Computed values

crystal, symmetry, case, theory, remark, result
Cu2GaBTe4, I-4, -, r2SCAN+rVV10, -, density 6.18 g/cm³; energy above competing phases 87 meV/atom; cohesive energy 3.52 eV/atom
Mn3Co2As5 (manganese cobalt arsenide), No. 166, (01-12)-oriented surface, r2SCAN meta-GGA, -, surface energy 1.01 J/m²
Pm-Al compound PmAl3, No. 194, (10-11)-oriented surface, r2SCAN meta-GGA, -, surface energy 1.35 J/m²
Ge2O5Tl2, No. 5, -, HSEsol, -, volume 18.6 Å³ per atom
Pb4TiO6 (lead titanium oxide), No. 9, (1 1 0)-oriented surface, r2SCAN meta-GGA, -, surface energy 0.32 J/m²
B3HIr4, No. 140, (1 0 1)-oriented surface, DFT (PBEsol), perhaps lowered by a distortion, surface energy 0.58 J/m²
ordered Hg0.75Zn0.25Se, No. 121, -, HSE06 hybrid DFT, -, theoretical least direct gap 0.39 eV; theoretical band gap with spin-orbit coupling 0.26 eV
Li3S4Sb, No. 31, -, r2SCAN+rVV10, -, mean surface energy of the equilibrium shape 0.39 J/m²